[harmonic transition-state theory on optB88-vdW//rev-vdW-DF2] SiH3Cl* → SiH2Cl* + H* on CoSi(100) (Co/Si-terminated) with 0.6 nm⁻² of preadsorbed 1,4-diisopropyl-1,4-diazabutadiene, 1.56 nm² cell, iPr-dad: 1,4-diisopropyl-1,4-diazabutadiene (remark: the same calculation in rev-vdW-DF2 missed its lab check on clean surfaces' barriers): 300 °C reverse rate constant per site at unit coverages, log10(k/s⁻¹) = 8.6, decadic logarithm of the reactive sticking coefficient at 300 °C in the absence of blocking by the layer = 0.0
[harmonic transition-state theory on optB88-vdW//rev-vdW-DF2] loss of one H atom from adsorbed AlH3Cl to the Al/Ru-terminated RuAl(110) surface, leaving AlH2Cl* and H* (remark: the same calculation in rev-vdW-DF2 missed its lab check on barriers): 300 °C reverse rate constant per site at unit coverages, log10(k/s⁻¹) = 3.4
[harmonic transition-state theory on optB88-vdW//rev-vdW-DF2] surface reaction CH3OH_ads → CH3O_ads + H_ads on Ru(10-15) with 5.9 × 10¹⁴ cm⁻² of preadsorbed C2H5, A = 1.35 nm² (remark: the same calculation in rev-vdW-DF2 missed its lab check on clean surfaces' barriers; the layer rearranges into a higher form than its reference, and a lower one may exist; the layer rearranges into a lower form than its reference; the layer has a lower arrangement that the search missed; the search may have missed a lower arrangement of the layer): 300 °C reverse rate constant per site at unit coverages, log10(k/s⁻¹) = 5.3
[harmonic transition-state theory on r2SCAN+rVV10//rev-vdW-DF2] SiHCl3(ads) → SiHCl2(ads) + Cl(ads) on Si-terminated RhSi(011), MnP structure with axes b < a < c, at an Rh precoverage of 20.2 nm⁻², A = 1.58 nm² (remark: the same calculation in rev-vdW-DF2 missed its lab check on clean surfaces' barriers; the saddle is mainly another motion than the bond's breaking): 300 °C reverse rate constant per site at unit coverages, log10(k/s⁻¹) = -15.2, log10 of the reaction probability per gas-surface collision at 300 °C = 0.0
[harmonic transition-state theory on r2SCAN+rVV10//rev-vdW-DF2] reaction Mo((CH3)3CN)2(N(CH3)2)* → Mo((CH3)3CN)(N(CH3)2)* + (CH3)3CN* on Si-terminated Mo5Si3(110) (remark: the same calculation in rev-vdW-DF2 missed its lab check on barriers; a ligand is bound by another atom than usual): 300 °C reverse rate constant per site at unit coverages, log10(k/s⁻¹) = -2.4
[harmonic transition-state theory on RPBE//rev-vdW-DF2] elementary step Rh(1,5-cyclooctadiene)(cyclopentadienyl)* → Rh(cyclo[CCHCHCHCH])(1,5-cyclooctadiene)* + H* over Rh(111), cod: 1,5-cyclooctadiene (remark: an adsorbate's ring lies on the surface, and has nearly left its metal): 300 °C reverse rate constant per site at unit coverages, log10(k/s⁻¹) = -1.5
[harmonic transition-state theory on r2SCAN+rVV10//rev-vdW-DF2] surface reaction SiH3Cl(ads) → SiH3(ads) + Cl(ads) on Ni/Si-terminated NiSi(111) initially covered with PF3 at 2.6 per nm², A = 1.16 nm² (remark: the same calculation in rev-vdW-DF2 missed its lab check on clean surfaces' barriers): 300 °C reverse rate constant per site at unit coverages, log10(k/s⁻¹) = -6.9
[harmonic transition-state theory on r2SCAN+rVV10//rev-vdW-DF2] the reaction Ir(Cp)* + O* → Ir(cyclo[CCHCHCHCH])* + OH* on Ir(211) (remark: the same calculation in rev-vdW-DF2 missed its lab check on barriers; an adsorbate's ring lies on the surface, and has nearly left its metal): 300 °C reverse rate constant per site at unit coverages, log10(k/s⁻¹) = 3.8